First-principles data

Formula; Space group; Case; Method; a-axis length [Å]; Unit-cell parameter c [Å]; Mean dopant–neighbour distance over the 4 closest atoms [Å]; Change in cell volume per atom [%]
rhombohedral ordered ZnS0.5Se0.5; R3m, #160; P atom occupying a Se lattice site, 1/7 substitution; PBE; 3.918; 19.43; 2.317; -1.157